Computed values

Formula & Space group & Case & Theory & Remark & Result & experiment \\
\hline
SrCuMnAs2 & I-4m2 & - & GGA-PBEsol & - & lattice constant a 4.030 Å; lattice constant c 11.87 Å; density 6.129 g/cm³; mean distance to the nearest neighbour 2.608 Å; shortest distance between two atoms 2.445 Å & - \\
cubic GaSb & - & Si substituting for Sb, 1-in-16 replacement & GGA-PBEsol & - & lattice constant a 6.072 Å; mean distance from the doped site to its 4 nearest neighbours 2.412 Å; change in volume per atom -1.968 % & - \\
PbSnSeTe & R3m & Sb substituting for Sn, 1 in 7 & GGA-PBE & - & lattice constant a 4.458 Å; lattice constant c 22.23 Å; mean distance from the doped site to its 6 nearest neighbours 3.058 Å & - \\
monoclinic PdTa2S4Se2 & No. 8 & Hf substituting for Ta (next to 3 S and 4 Se), dopant: Hf, 25% & PBE+D3(BJ) & - & lattice constant a 11.86 Å; lattice constant b 3.287 Å; lattice constant c 10.24 Å; mean distance from the doped site to its 7 nearest neighbours 2.631 Å; change in volume per atom 1.413 % & - \\
Al6C3SeS2 & - & (10-10) thin film, ~10 Å slab cut parallel to the {11-20} planes of the hexagonal parent structure & GGA-PBEsol & - & lattice constant a 5.987 Å; lattice constant b 6.114 Å; mean distance to the nearest neighbour 2.013 Å; height between the outermost atoms 9.195 Å & - \\
rhombohedral indium aluminum sulfide InAlS3 & No. 155 & Sn substituting for In, 1-in-6 replacement & GGA-PBE & - & lattice constant a 6.407 Å; lattice constant c 17.14 Å; mean distance from the doped site to its 6 nearest neighbours 2.702 Å; change in volume per atom 0.893 % & - \\
rhombohedral copper chromium sulfide CuCrS2 & No. 160 & Zn substituting for Cr, 1-in-7 replacement & GGA-PBEsol & - & lattice constant a 3.500 Å; lattice constant c 17.89 Å; mean distance from the doped site to its 7 nearest neighbours 2.567 Å; change in volume per atom 0.936 % & - \\
CdCl2-type NiI2 & - & - & rev-vdW-DF2 & not the ground state & lattice constant a 3.918 Å; lattice constant c 19.55 Å; density 5.989 g/cm³; mean distance to the nearest neighbour 2.721 Å; mean spacing of the layers 6.519 Å & a = 3.892 Å (CdCl2 type), density 5.834 g/cm³ (CdCl2 type, 298 K) \\
trigonal PbSb4Te7 & No. 164 & - & rVV10 & - & lattice constant a 4.436 Å; lattice constant c 24.19 Å & a = 4.306, c = 24.017 Å (trigonal) \\
orthorhombic Ga6AsSb5 & No. 25 & Zn substituting for Ga (site 1 of 4), 1-in-12 replacement & GGA-PBEsol & - & lattice constant a 4.260 Å; lattice constant b 12.85 Å; lattice constant c 5.987 Å; mean distance from the doped site to its 4 nearest neighbours 2.589 Å; change in volume per atom -0.865 % & - \\
hexagonal tantalum tungsten sulfide TaWS4 & No. 187 & vanadium substituting for Ta, 1-in-4 replacement & PBE+D3(BJ) & - & lattice constant a 3.209 Å; lattice constant c 11.99 Å; mean distance from the doped site to its 6 nearest neighbours 2.382 Å; change in volume per atom -1.461 % & - \\
MgZn5O6 & P3m1 & In substituting for Zn (site 2 of 5), 1 in 15 & GGA-PBEsol & - & lattice constant a 3.271 Å; lattice constant c 15.71 Å; mean distance from the doped site to its 4 nearest neighbours 2.100 Å; change in volume per atom 2.291 % & - \\
rhombohedral zirconium titanium nitride ZrTiN2 & No. 166 & Sn substituting for Ti, 1-in-7 replacement & GGA-PBE & - & lattice constant a 3.170 Å; lattice constant c 15.40 Å; mean distance from the doped site to its 6 nearest neighbours 2.213 Å; change in volume per atom 2.543 % & - \\
rhombohedral InAlPSb & No. 160 & - & GGA-PBE & - & lattice constant a 4.312 Å; lattice constant c 21.00 Å & - \\
delafossite CuAlO2 & No. 166 & Zn substituting for Cu, 1-in-7 replacement & r²SCAN & - & lattice constant a 2.843 Å; lattice constant c 17.15 Å; mean distance from the doped site to its 2 nearest neighbours 1.993 Å; change in volume per atom 1.011 % & - \\
tetragonal hafnium zirconium oxide HfZrO4 & No. 115 & - & r²SCAN & - & lattice constant a 3.582 Å; lattice constant c 5.200 Å & - \\